Computed values

Sc3Au2Ga4 (C2/m) / DFT (r2SCAN) / K_0 101 GPa